An N atom (in C12H30HfN3; bonded to 2 C and Hf, and to Hf of the surface; one of 2 alike) of the adsorbed product of the step O-H* + Hf(NEt2)4 → O-Hf(NEt2)3* + HNEt2 on monoclinic HfO₂(1̄11) hydroxylated to 2.3 bridged and 2.3 terminal OH groups/nm² (coverage 0.76 × 10¹⁴ cm⁻²) was studied in r2SCAN ΔSCF on r2SCAN+rVV10 geometries (remark: not checked against measurements; the product may have lower forms), where its core-level N 1s binding-energy shift (relative to N bonded to 2 C and Hf in gaseous Hf(NEt2)4) equals 0.41 eV, its initial-state part of the N 1s shift (relative to N bonded to 2 C and Hf in gaseous Hf(NEt2)4) equals 1.40 eV and its final-state (screening) part of the N 1s shift (relative to N bonded to 2 C and Hf in gaseous Hf(NEt2)4) equals -0.99 eV.
Within r2SCAN ΔSCF on r2SCAN+rVV10 geometries, an N atom (in C6H18HfN3; bonded to 2 C and Hf; one of 3 alike) of the adsorbed product of the step O-H* + Hf(NMe2)4 → O-Hf(NMe2)3* + HNMe2 on AlN(101̄0) with coadsorbed OH and H, one on each first-layer Al and N atom, respectively (coverage 1.08 × 10¹⁴ cm⁻²) (remark: not checked against measurements; the surface is metastable, as it has a lower form; the product may have lower forms) is found to have a N 1s binding energy shift relative to N bonded to 2 C and one Hf in gas-phase TDMAH of -1.10 eV, an initial-state term of ΔEB(N 1s), referenced to N coordinated to 2 C and Hf in the free Hf(NMe₂)₄ molecule of -0.26 eV and a final-state contribution to the N 1s binding energy shift relative to N bonded to 2 C and Hf in gas-phase Hf(NMe2)4 of -0.84 eV.